Computed values

When the (100) BaLi$_{2}$GeS$_{4}$ surface in I$\bar{4}$2m (10.0 Å thick film) is calculated with DFT-r2SCAN, the average nearest-neighbor distance is 2.393 Å, the distance between the top and bottom atomic planes of the slab is 9.359 Å and the minimum distance between any two atoms is 2.193 Å.

We ran PET-OMat-S (machine-learned potential) on the neutral $\mathrm{v_{Zr}}$ defect in VZr in Pm$\bar{3}$m (32-atom simulation cell, Zr-rich chemical potentials) and found that its formation enthalpy is 2.63 eV.